DFT results

According to r2SCAN meta-GGA, a Ga atom (bonded to 4 O; 2.25 Å from the defect) at an O vacancy with one H 2.5 Å away (charge +1; as H on metal; the missing O was bonded to 3 Ga; the metals nearest to the vacant site are Ga at 1.8 Å, Ga at 2.2 Å, Ga at 2.3 Å, Zn at 2.8 Å and Ga at 3.1 Å) in amorphous In-Ga-Zn-O (In:Ga:Zn = 1:4:1) (remark: not checked against measurements; a learned potential made the glass; without the cell's charged background, about 0.2 eV higher per unit of positive charge; with the core hole its sign may differ) has an initial-state Ga 1s core-level binding energy shift relative to the Ga average in the defect-free film of 0.26 eV and an initial-state chemical shift of the Ga 1s XPS binding energy from the same atom's defect-free value of -0.12 eV.
At the r2SCAN+rVV10 level, one N2 molecule in Sc2O3 in the amorphous state (at one cell's bottleneck, in a ring of 5 Sc and 5 O atoms, centred 1.62 Å from the nearest atom of the undisturbed glass, closest contact N to O 2.15 Å) (remark: a learned potential made the glass; bonds of the glass change; for the intact gas, which may also react with the glass; the gas is partly an ion, which semilocal DFT favours; a lower path may be missing) shows a hopping distance for the barrier crossing of 1.3 Å, a largest shift in position of a glass atom from before to after the hop of 1.6 Å, a single-hop migration barrier from the shallower site (coarser settings) of 0.06 eV and a migration energy E_m for that individual jump from its deeper side, computed with coarser settings of 0.62 eV.
According to LAK on r2SCAN geometries, BAs (F-43m) with Zn on 1.56% of the B sites (5.7×10²⁰ cm⁻³) (periodic array of neutral dopants, at the undoped r2SCAN lattice, no spin-orbit coupling) (remark: not checked against measurements) has a ΔE_VBM (doped minus undoped, host cores aligned) of 0.191 eV, an unfolded spectral weight of the valence band maximum of 80 %, a fraction of the valence band edge state on zinc of 5.5 %, a ΔE_C on doping (host-core aligned) of 0.036 eV, a spectral weight retained by the conduction band edge of 98 % and a Zn share of the CB edge of 0.6 %.
According to r2SCAN+rVV10, a monolayer of GaInTe3 adopting the α-In2Se3 structure, layer sequence Te–In–Te–Ga–Te from top to bottom (reference: polar form with bottom tetrahedral metal, reversed-polarization form at its own equilibrium lattice constant) (remark: not checked against measurements; the gap closes away from the polar form, so it's sensitive to the k-mesh) has an energy measured from that of the polar configuration of 374.07 meV per 5-atom cell.